DFT results

When a Sc-for-Ba substitution in double perovskite Ba$_2$MgTeO$_6$ (1/8 substitution) is calculated with DFT-HSE06 (remark: doubtful: it includes the strain energy of another functional's geometry), the ΔE$_{sub}$ is 2.1 eV.

When an Al-for-Zn substitution (site 3 of 3) in CdHg$_4$Zn$_3$S$_8$ (No. 156) (1/9 substitution) is calculated with DFT-PBEsol, the ΔE$_{sub}$ is 0.0 eV.